triclinic GeBiTe3 in P-1, #2, gallium replacing germanium, 1/6 substitution by DFT-LDA → theoretical ε(lowest unoccupied) − ε(highest occupied) 0.000 eV
LiZnBO3 in P-1, Ge substituting for B (site 2 of 2), 1 in 8 by HSE06 hybrid DFT → theoretical ε(lowest unoccupied) − ε(highest occupied) 2.122 eV, total spin magnetic moment of the cell 1 μ_B, largest local spin magnetic moment μ_spin 0.127 μ_B